Calculations on interstitial H in amorphous In-Ga-Mg oxide (In:Ga:Mg = 1:1:1) (charge -1, with H bonded to Ga at 1.55 Å, and 2.40 Å from the nearest O) with r2SCAN meta-GGA (remark: a learned potential made the glass; this method's wavenumbers just missed their lab check) yield a frequency of the highest harmonic H mode of 1965 cm-1 and a net Bader charge of H of -0.40 e.